{"formula": "substitutional N at the O site in low-density amorphous InGaZnO4 (ρ = 4.75 g/cm³)", "case": "at an O site originally bonded to Ga at 1.82 Å, In at 2.07 Å, In at 2.17 Å", "xc": "hybrid DFT (HSE06)", "remark": "a learned potential made the glass; not checked against measurements, and a related check on crystals missed; one site in one model", "transition level (−/+) above Ev [eV]": 1.67}